Q: What does HSE06+BSE give for t-zirconium dioxide?
A: The lowest direct exciton binding energy is 0.370 eV, the lowest dipole-allowed exciton energy is 5.460 eV and the index of refraction at 589 nm (excitons included) is 2.337.
When ZrO2 (tetragonal, P42/nmc) is measured, the refractive index is 2.05 (film, visible region, approximate).

Q: What does DFT (PBEsol) give for MgCd₃Hg₂Te₆ (space group P3m1) (ε_[11̄00] = +2.4%, uniaxial) (remark: doubtful: differences from other cells or methods may come from unequal k-meshes, smearings or other settings)?
A: The lowest q = 0 optical phonon frequency ν_opt (minus sign if imaginary) is 16.25 cm^-1.

Task: estimate the DFT (r2SCAN) result for Cs₅F₄Cl (space group C2/m).
Answer: lowest q = 0 optical phonon frequency ν_opt (minus sign if imaginary) 34.19 cm^-1, one-third of the trace of the high-frequency dielectric tensor 2.309 and n_avg (long-wavelength limit, mean over directions) 1.520

Q: What does r²SCAN+D3(BJ) give for ordered HfSe₁.₅Te₀.₅ (space group P3m1)?
A: The D(E) averaged from about 0.2 eV below to about 0.2 eV above EF is 0.135 states/eV per atom.

Task: estimate the PET-MAD-S 1.6 (machine-learned potential) result for Cu6SnWSeS7 (space group R3m).
Answer: atomic volume 20.2 A^3/atom

Q: What does N12-SX give for MgScCuZn (space group F-43m)?
A: The D(E) averaged from about 0.2 eV below to about 0.2 eV above EF is 0.399 states/eV per atom and the mean Fermi velocity ⟨vF⟩ is 6.896 10⁵ m/s.

Task: estimate the hybrid DFT (HSE06) result for BeZnSe₂ (space group I4̄2d).
Answer: heat of formation -0.89 eV/atom

Q: What does hybrid DFT (HSE06) give for Ti₄PdInC₂ (space group P6̄m2)?
A: The heat of formation is -0.81 eV/atom.

Task: estimate the r²SCAN+D3(BJ) result for AuGaS2 (space group I-42m).
Answer: highest Γ-point phonon frequency of the simulation cell 392.2 cm^-1

Task: estimate the DFT (r2SCAN) result for Rb₂AuBr₃Cl (space group Amm2).
Answer: D(E) averaged from about 0.4 eV below to about 0.4 eV above EF 0.334 states/eV per atom

Task: estimate the DFT (PBEsol) result for Hf₂Ti₃ZrN₆ (space group P3̄m1).
Answer: elastic tensor component C33 475.4 GPa, elastic tensor component C44 215.3 GPa, νH 0.234, polycrystalline longitudinal sound velocity 7.607 km/s, S-wave velocity of the polycrystalline material 4.480 km/s and Debye characteristic temperature from elastic data 676.0 K

Task: estimate the WC result for Sr2AgZn (space group Amm2).
Answer: D(E) averaged from about 0.2 eV below to about 0.2 eV above EF 0.660 states/eV per atom and mean Fermi velocity ⟨vF⟩ 4.341 10⁵ m/s

Q: What does r²SCAN+D3(BJ)-ATM give for HgHfCl₆ (space group R3̄) (uniaxially strained by +4.5% along [0001], zero transverse strain)?
A: The total energy per atom referenced to zero strain is 8.050 meV per atom and the uniaxial stress (+ tensile, − compressive) is 2.173 GPa.

Q: What does SG4 give for W₅Ti₃ (space group Pm) (remark: doubtful: it includes the strain energy of another functional's geometry)?
A: The heat of formation is 0.06 eV/atom.

Task: estimate the DFT (PBEsol) result for NiSnO₂ (space group P6₃/mmc) (remark: not the ground state; doubtful).
Answer: atomic volume 12.4 A^3/atom

Q: What does WC give for ordered Mg₀.₂Cd₀.₈S₀.₂Se₀.₈ (space group Imm2)?
A: The me* is 0.10 m₀.

Task: estimate the GW (G0W0@PBEsol) result for Cu₂BeSiS₃Se (space group Cm).
Answer: theoretical band-gap energy 2.15 eV

Task: estimate the DFT (r2SCAN) result for PtPd₂ (space group Cmcm) (at the lattice parameters of PtNi₂).
Answer: mean nearest-neighbor separation 2.567 Å and mean bond length between the Pd site and its 12 nearest neighbours 2.590 Å

Task: estimate the DFT (r2SCAN) result for Ba₄BiTaO₈ (space group Cmmm).
Answer: me* 0.57 m₀

Task: estimate the r²SCAN+D3(BJ) result for As2OSeS (space group P1) (remark: without LO-TO splitting).
Answer: highest-frequency Γ mode without LO–TO splitting 738 cm^-1

Q: What does PET-OMAD-S (machine-learned potential) give for Au₃Zn (space group P4/mmm)?
A: The G_VRH is 19.91 GPa, the aggregate Young's modulus Y (VRH) is 57.20 GPa, the elastic tensor component C11 is 164.9 GPa, the elastic tensor component C12 is 142.3 GPa, the elastic tensor component C13 is 145.7 GPa and the elastic tensor component C33 is 155.9 GPa.

Q: What does HSE03+SOC give for Ba₄PO (space group P2/m)?
A: The D(E) averaged from about 0.2 eV below to about 0.2 eV above EF is 0.743 states/eV per atom.

Q: What does rVV10 give for SnFe2I6 (space group C2/m)?
A: The largest atomic spin magnetic moment is 3.440 μB.

Task: estimate the GW (G0W0@r²SCAN) result for ordered Mg₀.₅Cd₀.₅Te₀.₅S₀.₅ (space group Pm) (+1.8% [001]/[010] shear strain).
Answer: theoretical minimum direct energy gap 2.248 eV